First-principles data

At the r²SCAN+D3(BJ) level, ScICl (P1) (under biaxial strain of +1.5% in the (001) plane, other dimensions fixed) shows a mean distance to the nearest neighbour of 2.693 Å, a shortest distance from Cl to its first shell of neighbours of 2.550 Å and a longest distance from Cl to its first shell of neighbours of 2.854 Å.
At the PBEsol level, Ni6N (P-31m) shows a density of 8.786 g/cm³, a mean distance to the nearest neighbour of 1.832 Å, a lattice constant a of 4.371 Å, a lattice constant c of 4.183 Å and a mean distance from the Ni site to its first shell of neighbours of 1.832 Å.
According to PET-MAD-S 1.6 (machine-learned potential), Zr4HfN5 (I4/mmm) (+2.4% (001) biaxial strain) has a volume of 12.5 Å³/atom.
At the MS1 level, Si2CGe (C2/m) (remark: doubtful: a label or description may not fit the structure that was computed) shows a volume of 16.3 Å³/atom.